- V_As–H complex near the interface of Al<sub>2</sub>O<sub>3</sub> with Ga-terminated GaAs(001), 1.7 Å into GaAs from interface 1 (cation-terminated top (001) face of GaAs, in contact with Al<sub>2</sub>O<sub>3</sub>): r²SCAN (remark: one site in one model; a metastable level in HSE06; includes a wider rearrangement of the stack; its depth differs with its charge; the same calculation in HSE06 missed its lab check) energy of the -1/-2 transition level relative to the valence-band edge of GaAs 0.61 eV